ilmenite sodium antimonate(11-20) surface, t_film = 5.3 Å by PBEsol -> ionization potential 6.80 eV
ordered W0.5Mo0.5O3 [No. 6], freestanding sheet, 1L nanosheet by LDA (remark: doubtful) -> ionization potential 8.24 eV